Computed values

* CrS2 in I-42d, no. 122: LDA D(E) averaged from about 0.2 eV below to about 0.2 eV above E_F 0.437 states/eV per atom, spin polarisation near the Fermi level 98.59 %, largest atomic spin magnetic moment 2.344 μB